Within MACE-MPA-0 (machine-learned potential), PtCuGa (No. 194) (remark: without LO-TO splitting) is found to have a highest Γ-point phonon frequency of 240 cm⁻¹.
Al5C3N (No. 186) ((0001)-plane biaxial strain: +1%) was studied in DFT (r2SCAN), where its ε(0) equals 14.5.
Within DFT (r2SCAN), Ba3PtAu2As3 (No. 155) is found to have a calculated energy band gap of 0.00 eV.
Within r²SCAN-L, Nb2MoAu2 (No. 139) is found to have a mean density of states in a window of roughly ±0.2 eV centred on EF of 0.562 states/eV per atom.